Computed values

Within PET-OMat-S (machine-learned potential), NbPt3 in I4/mmm is found to have an elastic constant C44 of 129.9 GPa, a VRH Poisson's ratio of 0.324, a speed of sound (longitudinal, polycrystalline) of 4.624 km/s, a transverse acoustic velocity vT in polycrystalline form of 2.361 km/s and an elastic Debye temperature θD of 312.9 K.
Ir3Ge in I4/mcm was studied in PET-MAD-S 1.6 (machine-learned potential), where its elastic constant C44 equals 88.97 GPa, its highest Γ-point phonon frequency of the simulation cell equals 283.8 cm-1, its VRH Poisson's ratio equals 0.312, its speed of sound (longitudinal, polycrystalline) equals 4.568 km/s, its transverse acoustic velocity vT in polycrystalline form equals 2.390 km/s and its elastic Debye temperature θD equals 328.5 K.
Within PBEsol, ZrOsIrAl in F-43m is found to have an elastic constant C44 of 122.1 GPa, a VRH Poisson's ratio of 0.283, a speed of sound (longitudinal, polycrystalline) of 5.409 km/s, a transverse acoustic velocity vT in polycrystalline form of 2.975 km/s and an elastic Debye temperature θD of 396.8 K.
Within PBEsol, ordered InAs0.5Sb0.5 in P3m1 is found to have an elastic constant C44 of 18.03 GPa, a VRH Poisson's ratio of 0.303, an empirical-model Hv of 3.263 GPa, a speed of sound (longitudinal, polycrystalline) of 3.686 km/s, a transverse acoustic velocity vT in polycrystalline form of 1.958 km/s and an elastic Debye temperature θD of 206.5 K.
SnGe4Si7 in P3m1 was studied in PBEsol, where its elastic constant C44 equals 43.91 GPa, its VRH Poisson's ratio equals 0.256, its empirical-model Hv equals 6.885 GPa, its speed of sound (longitudinal, polycrystalline) equals 6.026 km/s, its transverse acoustic velocity vT in polycrystalline form equals 3.451 km/s and its elastic Debye temperature θD equals 408.0 K.
Ba3TiSn2O9 in P-3m1 was studied in SevenNet-l3i5 (machine-learned potential), where its elastic constant C44 equals 89.36 GPa, its VRH Poisson's ratio equals 0.241, its speed of sound (longitudinal, polycrystalline) equals 6.409 km/s, its transverse acoustic velocity vT in polycrystalline form equals 3.746 km/s and its elastic Debye temperature θD equals 511.5 K.
Zr2Sc in I4/mmm was studied in MACE-MPA-0 (machine-learned potential), where its elastic constant C44 equals 47.23 GPa, its VRH Poisson's ratio equals 0.292, its speed of sound (longitudinal, polycrystalline) equals 4.318 km/s, its transverse acoustic velocity vT in polycrystalline form equals 2.342 km/s and its elastic Debye temperature θD equals 272.1 K.
AlHfC2 in P4/mmm was studied in PET-MAD-S 1.6 (machine-learned potential), where its elastic constant C44 equals 141.1 GPa, its VRH Poisson's ratio equals 0.256, its speed of sound (longitudinal, polycrystalline) equals 7.069 km/s, its transverse acoustic velocity vT in polycrystalline form equals 4.046 km/s and its elastic Debye temperature θD equals 598.4 K.